DFT results

ordered Sr₂.₅Ca₀.₅Cd₂ (P4/mmm, tetragonal); DFT-r2SCAN; mass per unit volume 4.260 g cm⁻³; avg. NN distance r_NN 3.533 angstrom; unit-cell parameter a 4.036 angstrom; cell length c 22.21 angstrom; Cd-site bond length averaged over the 8 nearest neighbours 3.494 angstrom
R-diniobium pentoxide, +1% (010) biaxial strain; DFT-HSE06; electron effective mass 0.67 m_e [measured: unstrained Nb2O5 (phase not stated): electron mass = 3 m_e (density-of-states)]
MgCd₃Zn₂S₆ (P3m1, trigonal), cell parameters taken from MgCd₃Zn₂Se₆; DFT-HSE06; calculated smallest valence-to-conduction band gap at the same k-point 2.124 eV; hole effective mass (harmonic mean over directions) 0.572 m_e
Ca₃CdO₄ (Pmmm, orthorhombic); GW (G0W0 from r2SCAN); onset energy of strong light absorption (abs. coeff. 10/μm) 5.203 eV; optical reflectivity at a wavelength of 589 nm 9.767 %; index of refraction n for 589 nm light 1.909; imaginary part of the refractive index at 589 nm 0.000; index of refraction n for 193 nm light 2.246; imaginary part of the refractive index at 193 nm 0.420
Mn2Pd3Ag4Au2 (C2/m), no spin; DFT-r2SCAN; atomic volume 15.4 Å3/atom
Mg4La2AuAg (Amm2), +3.6% biaxial strain in the (010) plane; optB88-vdW; DOS within ~0.4 eV of E_F 0.713 states/eV per atom
La₂NiSb (Pnma, orthorhombic), +2% axial strain in the [001] direction; DFT (LDA); DOS within ~0.4 eV of E_F 0.828 states/eV per atom
SrAlB2O6 (R-3), at 8 GPa; DFT-PBEsol; DOS within ~0.2 eV of E_F 0.892 states/eV per atom